DFT results

| formula | symmetry | case | functional | long-wavelength refractive index (IPA) | Δn(ω→0) in the IPA |
|---|---|---|---|---|---|
| beta-tantalum oxide nitride | P2<sub>1</sub>/c | gap: HSE06, wavelength: 450, thickness: 500 | r2SCAN+rVV10 with independent particles and HSE06's gap, at long wavelengths | 2.68 | 0.200 |